Cd3Hg3S5Se (P3m1, No. 156)
functional: mBJ
computed minimum vertical band gap: 1.147 eV

LiBiO3 (R-3c), on the lattice of LiNbO3
functional: HSE06@PBE
computed minimum vertical band gap: 2.346 eV
measured: unstrained LiBiO3 (Pccn): optical gap 1.63 eV (diffuse reflectance)

MgLa2TiO6 (P4/mmm, No. 123), same cell size and shape as MgLa2SiO6
functional: PW91
computed minimum vertical band gap: 1.754 eV

AlIn2N3 (P-3m1, No. 164)
functional: PBE0@PBE
computed minimum vertical band gap: 2.584 eV

ordered Ga0.5Al0.5N (P4/mmm, No. 123), [001] axis strained by -3%, remaining dimensions unchanged
functional: PW91
computed minimum vertical band gap: 2.022 eV

Mg2TlAlCl8 (Cmmm), at 1 GPa
functional: HSE06@PBE
computed minimum vertical band gap: 3.685 eV

ordered Ge0.75Si0.25 (P3m1, No. 156)
functional: B3PW91
computed minimum vertical band gap: 1.223 eV

GeSi2O6 (C2)
functional: GW (G0W0@PBEsol)
computed minimum vertical band gap: 7.645 eV

Na2SO4-V, [100] axis strained by +3%, remaining dimensions unchanged
functional: WC
computed minimum vertical band gap: 5.326 eV

elpasolite Cs2NaLaCl6 (Fm-3m)
functional: PBE0@PBE
remark: doubtful: the result may have an error that comes from the set-up or the analysis
computed minimum vertical band gap: 9.142 eV

ScBi2GaO6 (R-3, No. 148), under biaxial strain of -3% in the (0001) plane
functional: HSE06
computed minimum vertical band gap: 3.713 eV

CdTeMoO6 (P-421m), -1% biaxial strain in the (001) plane
functional: HSE06@PBE
computed minimum vertical band gap: 4.704 eV
measured: unstrained CdTeMoO6 (tetragonal, P-421m): band gap 3.59 eV

GaAlAsSb (R3m)
functional: r2SCAN+D3(BJ)
computed minimum vertical band gap: 0.965 eV

GeSi5N8 (Pm), +2.25% biaxial strain in the (001) plane, other dimensions held
functional: PBEsol
computed minimum vertical band gap: 3.790 eV

Li5TaS5 (C2/m, No. 12)
functional: PBEsol
computed minimum vertical band gap: 0.888 eV

InGaAl2O6 (P-3m1, No. 164)
functional: HSE06@PBE
computed minimum vertical band gap: 4.480 eV